Computed values

Crystal	Symmetry	System	Theory	Remark	Result
In2TeS	R3m, No. 160	freestanding sheet, 3 layers	rVV10	doubtful	electron affinity 5.85 eV
Nb2MoSe2Te4	P3m1, No. 156	S_Te (site 3 of 4), 1 in 16	OFR2	doubtful: the cells may differ in a second way, such as a distortion that only some of them made, so their differences needn't come from the stated change	density of states within about 0.4 eV of the Fermi level 0.595 states/eV per atom
BaRh3Ge2	P6/mmm, No. 191	-	PBEsol+DMFT	-	largest lasting moment of a d shell in the paramagnet 0.019 μB; largest instantaneous moment of a d shell 1.118 μB
(10-10)-oriented Hf6NiSe2 surface	P-62m, No. 189	12.7 Å film	DFT-PBEsol	-	density of states within about 0.2 eV of the Fermi level 0.881 states/eV per atom
Sr5Ga2Bi	I4/mcm	-	MGGAC	-	density of states within about 0.4 eV of the Fermi level 0.768 states/eV per atom
B19 TiAu	Pmma, No. 51	-	PBEsol+DMFT	-	largest lasting moment of a d shell in the paramagnet 0.584 μB; largest instantaneous moment of a d shell 1.744 μB; mass enhancement of the quasiparticles 1.627
GeSi7	C2/m, No. 12	P_Ge, 1 in 6	DFT (LDA)	doubtful: it includes the strain energy of another functional's geometry	substitution energy 0.18 eV
Sc3Rh	Pnma	(010) surface, 4.2 Å film	r2SCAN+SOC	-	work function 2.77 eV
Li4SeO5	C2/c, No. 15	Nb_Se, 1 in 4	DFT-HSE06	-	calculated widest gap near the Fermi level 4.483 eV; calculated gap between filled and empty levels 0.225 eV; net spin moment of the cell 1 μB; largest spin moment on one atom 0.249 μB
(100)-oriented Nb2Mo3 surface	C2/m, No. 12	12.9 Å film	DFT-PBEsol	-	surface energy 2.95 J/m²
(001)-oriented GaAl4N5 surface	Immm, No. 71	7.2 Å film	PET-OMAD-S (machine-learned potential)	-	surface energy 3.32 J/m²
CoCu2Al2	I4mm	(110) surface, 4.2 Å film	DFT-r2SCAN	-	mean distance to the nearest neighbour 2.471 Å; distance between the film's outermost nuclei 2.284 Å; shortest distance between two atoms 2.451 Å
AsSe2	-	neutral As vacancy in a sheet, 30-atom cell	r2SCAN+D3(BJ)-ATM	doubtful	net spin moment of the cell 0.500 μB; largest spin moment on one atom 0.054 μB
(100)-oriented FePt4 surface	I4/m, No. 87	6.1 Å film	DFT-r2SCAN	-	mean distance to the nearest neighbour 2.645 Å; distance between the film's outermost nuclei 5.183 Å; shortest distance between two atoms 2.631 Å
Ti2Fe4AlGa	Pmma, No. 51	Hf_Ti (14-fold site), 25% Hf	LDA (VWN)	-	density of states within about 0.4 eV of the Fermi level 0.991 states/eV per atom; spin polarisation near the Fermi level -40.27 %; net spin moment of the cell 6.038 μB; largest spin moment on one atom 1.089 μB
Pt2SnBi	P-6m2, No. 187	-	r2SCAN-L	-	calculated band gap 0.00 eV
HfZr3N4	P-6m2, No. 187	V_Zr⁰ (site 1 of 2), 32-atom cell, from the pure elements	r2SCAN+D3(BJ)-ATM	-	defect formation energy 4.37 eV
(11-20)-oriented Ta2AlC surface	R3m, No. 160	7.7 Å film	DFT-HSE06	-	work function 3.62 eV
In3Al5PAs7	Pm	neutral Al vacancy (site 2 of 5), 32-atom cell	DFT-r2SCAN	-	mean outward shift of the defect site's first shell of neighbours -0.046 Å; largest shift of a host atom 0.465 Å
(001)-oriented YZr5Zn6 surface	Immm, No. 71	14.1 Å film	DFT-PBEsol	-	calculated band gap 0.00 eV
SnGe3Si10	R3m	In substituting for Ge (site 2 of 3), 1 in 9	DFT-r2SCAN	-	density of states within about 0.4 eV of the Fermi level 0.079 states/eV per atom
(010)-oriented SrTlO2Br surface	P21/m, No. 11	8.7 Å film	DFT-r2SCAN	-	electron affinity 3.31 eV
(100)-oriented BaMgCu surface	P4/nmm, No. 129	4.3 Å film	DFT-r2SCAN	-	work function 2.54 eV
(100)-oriented PtAgCu2 surface	I4/mmm, No. 139	4.0 Å film	DFT-r2SCAN	-	mean distance to the nearest neighbour 2.537 Å; distance between the film's outermost nuclei 2.678 Å; shortest distance between two atoms 2.493 Å